First-principles data

crystal, space group, system, method, remark, result
MgY3GaSi, I4/mmm, -, HSE06, -, longitudinal speed of sound in a polycrystal 4.583 km/s; transverse speed of sound in a polycrystal 2.424 km/s; elastic Debye temperature 280.9 K
Y2ZnCo3, R-3m, -, PBEsol, -, elastic constant C13 85.39 GPa; elastic constant C33 127.9 GPa; elastic constant C44 35.39 GPa; largest spin moment on one atom 0.658 μB; Poisson's ratio (Hill average) 0.362; longitudinal speed of sound in a polycrystal 4.564 km/s
ZrPdGe, P-6m2, -, r2SCAN, -, volume 17.2 Å³ per atom
BaCa2Ag, P4/mmm, -, PBEsol, -, bulk modulus 20 GPa
orthorhombic BaSi2, Pnma, -, r2SCAN, -, lowest optical phonon at the zone centre (negative if imaginary) 54.33 cm⁻¹
BeHg3Te4, P-4m2, -, PET-MAD-S 1.6 (machine-learned potential), -, volume 31.9 Å³ per atom
BaZn2AlSn, Fmm2, -, r2SCAN+D3(BJ), -, calculated band gap 0.00 eV
Pd3Si, Pm-3m, on the lattice of Ni3Si, HISS, without LO-TO splitting, top optical phonon 460 cm⁻¹